Computed values

| formula | case | method | remark | vacuum-referenced LUMO level of the slab after the step and desorption of any gaseous product [eV] |
|---|---|---|---|---|
| otherwise uncovered GaP(110) | reaction C2H5* + H* → C2H6(g) (recombinative desorption) at two bonded surface atoms (Ga-C2H5 and P-H), in-plane supercell area of 1.25 nm² | r2SCAN+rVV10 | its k-points omit Γ, so the gap may be too wide | -3.92 |
| (101) face of α-cristobalite (SiO2) bearing 4.9 single silanols (≡Si–OH) per square nanometre | reaction O-H* + Al(iBu)3 → O-Al(iBu)2* + isobutane (first ligand exchange), in-plane supercell area of 1.63 nm² | HSE06-D3(BJ)//r2SCAN+rVV10 | - | -1.31 |
| Si(100)-(2×1), with one H on each dimer atom | reaction Si-H* + Sn(iPr)(NMe2)3 → Si-Sn(iPr)(NMe2)2* + HNMe2 (ligand exchange on a hydrogen-ended surface), 1.18 nm² cell | r2SCAN+rVV10 | its k-points omit Γ, so the gap may be too wide | -3.34 |